hexagonal MoGe2 (#180), (0001) slab, 11.2 Å thick film | HSE06 hybrid DFT (remark: doubtful: it includes the strain energy of another functional's geometry) | E_surf 1.63 J m-2
tetragonal MnFe7 (#139), (100) slab, 3.9 Å thick film | vdW-DF2 (remark: doubtful: it includes the strain energy of another functional's geometry) | E_surf 2.25 J m-2
tetragonal TiPd2Zn3 (#99), (110) slab, 9.0 Å thick film | HSE06 hybrid DFT (remark: doubtful: it includes the strain energy of another functional's geometry) | E_surf 1.16 J m-2
triclinic LiC2HO2 (#2), (010) slab, 9.4 Å thick film | HSE06 hybrid DFT | E_surf 0.27 J m-2
Rh3Cu7 (C2/m), (110) surface, 3.5 Å film | r²SCAN+D3(BJ)-ATM | E_surf 2.31 J m-2
rhombohedral Rh4Co (#166), (11-20) slab, 7.9 Å thick film | PET-OMat-S (machine-learned potential) | E_surf 2.29 J m-2
tetragonal Zr4In2N (#141), (001) slab, 13.8 Å thick film | HSE06 hybrid DFT (remark: doubtful: it includes the strain energy of another functional's geometry) | E_surf 1.21 J m-2
NbTi2C3 (P-3m1), (10-10) surface, 10.7 Å film | r2SCAN meta-GGA | E_surf 3.81 J m-2